Calculated properties

compound  symmetry  functional  density of states within about 0.2 eV of the Fermi energy [states/eV per atom]  Voigt–Reuss–Hill shear modulus [GPa]  E$_{Hill}$ [GPa]  stiffness matrix element C11 [GPa]  stiffness matrix element C12 [GPa]  stiffness matrix element C13 [GPa]
W3VC4  P-6m2  GGA-PBEsol  0.388  243.2  600.6  660.1  240.6  174.3